First-principles data

Within SevenNet-l3i5 (machine-learned potential), tetragonal TiAg4 in I4/m is found to have a softest optical mode frequency at q = 0 (negative if unstable) of 96.75 cm⁻¹.

monoclinic Rb2TeBr2Cl2I2 in C2/m was studied in PET-MAD-S 1.6 (machine-learned potential), where its enthalpy of formation equals -1.29 eV/atom.

a tetragonal Sc2Cu2In(100) slab in P4/mbm (3.6 Å film) was studied in r2SCAN meta-GGA, where its WF equals 3.44 eV.

Within HSE06+D3(BJ), rhombohedral USOCl2 in R3m is found to have a calculated bandgap of 3.14 eV.

rhombohedral MgHfAs2 in R-3m was studied in rev-vdW-DF2, where its electronic density of states near the Fermi level (within about 0.2 eV) equals 0.193 states/eV per atom and its average electron speed at the Fermi level equals 6.079 10⁵ m/s.

Within r2SCAN meta-GGA, Nb substituting for Ti in TiCo4Au in F-43m (1 in 4) (remark: doubtful: two programs disagree under PBEsol) is found to have a net magnetic moment of the simulation cell (spin only) of 23.73 μ_B.

Within HSE06 hybrid DFT, the (100) surface of RuNbO4 in P-421m (7.2 Å film) is found to have a γ_surf of 1.28 J/m^2.

Within HSE06 hybrid DFT, the point defect Pd_Ag (8-fold site) in hexagonal SrAg4Zn in P-6m2 (1 in 24) is found to have a substitutional energy of -0.84 eV.

monoclinic Ni12CrGe5 in C2/m (close pair) was studied in HSE06 hybrid DFT, where its electronic density of states near the Fermi level (within about 0.4 eV) equals 0.298 states/eV per atom, its spin polarization near E_F equals 2.23 %, its net magnetic moment of the simulation cell (spin only) equals 15.72 μ_B and its largest on-site spin moment equals 3.332 μ_B.

Na3YCl6 in R-3 was studied in r2SCAN meta-GGA, where its incompressibility equals 23 GPa.

The point defect V_O^{0} (next to 1 Bi) in rhombohedral Gd6BiO12 in R-3 (38-atom cell, from the pure elements) was studied in r2SCAN meta-GGA, where its energy of formation equals 0.85 eV.

A neutral Sn-on-Al antisite (4-fold site) in BaAl2Sn2 in P4/nmm (30-atom cell) was studied in HSE06 hybrid DFT, where its electronic density of states near the Fermi level (within about 0.4 eV) equals 0.308 states/eV per atom.

The point defect Pt_Pd (next to 8 Pd and 4 Ta) in tetragonal TaPd6Bi in P4/mmm (1 in 24) was studied in HSE06 hybrid DFT, where its electronic density of states near the Fermi level (within about 0.4 eV) equals 0.437 states/eV per atom.

Within DD-PBE0, hexagonal NaICl2 in P6_3/mmc is found to have a calculated largest energy gap near the Fermi level of 3.692 eV and a calculated energy separation between the highest filled and lowest empty states of 3.692 eV.

Within SCAN+rVV10, the point defect Br_O (3-fold site) in m-HfO2 (1 in 16) is found to have a net magnetic moment of the simulation cell (spin only) of 1 μ_B and a largest on-site spin moment of 0.331 μ_B.

Within r2SCAN meta-GGA, a tetragonal SrCd2Ge2(100) slab in I4/mmm (8.9 Å film) is found to have a ⟨d_NN⟩ of 2.779 angstrom, a vertical distance between the film's topmost and bottommost nuclei of 7.137 angstrom and a shortest interatomic contact of 2.524 angstrom.

Within HISS+SOC, a tetragonal Be4CdTe5(100) slab in I-4m2 (4.1 Å film) is found to have an E_vac − E_CBM of 2.62 eV.

C15 LaPt2 in Fd-3m was studied in vdW-DF3-opt2, where its electronic density of states near the Fermi level (within about 0.4 eV) equals 0.517 states/eV per atom.

A neutral Fe-on-Co antisite (site 1 of 3) in Fe13Co3 in P4/mmm (32-atom cell, Co-rich) was studied in BEEF-vdW (remark: doubtful: it includes the strain energy of another functional's geometry), where its energy of formation equals 0.26 eV.

Within DFT (PBEsol), trigonal NbW2 in P-3m1 is found to have an electronic density of states near the Fermi level (within about 0.4 eV) of 0.477 states/eV per atom.

Within PET-OMat-S (machine-learned potential), tetragonal Ta4Ir5Zn in P4/mmm is found to have a C44 of 102.0 GPa, a Poisson's ratio (Hill) of 0.340, a longitudinal sound velocity v_l (polycrystalline) of 4.358 km/s, an isotropic aggregate V_S of 2.146 km/s and a θ_D from the mean sound velocity of 286.0 K.

Within PET-OMat-S (machine-learned potential), La3Pt4Ge2 in C2/m is found to have an atomic volume of 22.9 Å^3/atom.

Within PET-OMat-S (machine-learned potential), a tetragonal RuCu2Al3(110) slab in P4/mmm (12.8 Å film) is found to have a γ_surf of 1.43 J/m^2.

a rhombohedral Ba2PtAl2(11-20) slab in R-3m (8.6 Å film) was studied in HSE06 hybrid DFT, where its electronic density of states near the Fermi level (within about 0.2 eV) equals 0.667 states/eV per atom.